Q: What does HSE06 with spin–orbit coupling give for holes in GaNb3O9 (Pmc21)?
A: The Seebeck coefficient (1e+18 cm⁻³ doping, 900 K) is 795 μV/K, the Seebeck coefficient (1e+19 cm⁻³ doping, 900 K) is 597 μV/K, the Seebeck coefficient (1e+20 cm⁻³ doping, 900 K) is 399 μV/K and the Seebeck coefficient (1e+21 cm⁻³ doping, 900 K) is 203 μV/K.

Q: What does r2SCAN with spin–orbit coupling give for p-type conduction in AgF (P63/mmc, no. 194) (remark: The undoped crystal's own electrons and holes change the coefficient by 10 μV/K or more up to 10¹⁹ per cm³ at 300 K, up to 10²⁰ at 600 K and up to 10²¹ at 900 K, and the second set's often at heavier doping and lower temperature too. Those values, of which some even have their sign reversed, hang on the gap, and on giving electrons and holes the same relaxation time. r2SCAN usually makes a gap too narrow. HSE06 gives these bands a gap of 1.43 eV)?
A: The Seebeck coefficient (1e+18 cm⁻³ doping, 900 K) is -87 μV/K, the Seebeck coefficient (1e+19 cm⁻³ doping, 900 K) is -83 μV/K, the Seebeck coefficient (1e+20 cm⁻³ doping, 900 K) is -34 μV/K and the Seebeck coefficient (1e+21 cm⁻³ doping, 900 K) is 229 μV/K.

Task: estimate the r2SCAN with spin–orbit coupling result for n-type carriers in YBiTeO6 (P-31c, no. 163).
Answer: Seebeck coefficient (1e+18 cm⁻³ doping, 900 K) -706 μV/K, Seebeck coefficient (1e+19 cm⁻³ doping, 900 K) -509 μV/K, Seebeck coefficient (1e+20 cm⁻³ doping, 900 K) -316 μV/K and Seebeck coefficient (1e+21 cm⁻³ doping, 900 K) -136 μV/K

Q: What does r2SCAN with spin–orbit coupling give for holes in Mg2Cd3Se5 (I-4m2)?
A: The Seebeck coefficient (1e+18 cm⁻³ doping, 900 K) is 705 μV/K, the Seebeck coefficient (1e+19 cm⁻³ doping, 900 K) is 507 μV/K, the Seebeck coefficient (1e+20 cm⁻³ doping, 900 K) is 314 μV/K and the Seebeck coefficient (1e+21 cm⁻³ doping, 900 K) is 147 μV/K.